Computed values

PdV<sub>4</sub>S<sub>8</sub> [I-4m2, no. 119] / r2SCAN / volumetric mass density: 4.09 g/cc / signed distance to the hull of all other phases (positive above): 59 meV/atom / N(E<sub>F</sub>): 0.19 per eV per atom
LiFe<sub>2</sub>As<sub>2</sub> [P4mm, no. 99] / r2SCAN / volumetric mass density: 4.77 g/cc / signed distance to the hull of all other phases (positive above): 78 meV/atom / crystal binding energy relative to isolated atoms: 3.59 eV/atom / N(E<sub>F</sub>): 0.38 per eV per atom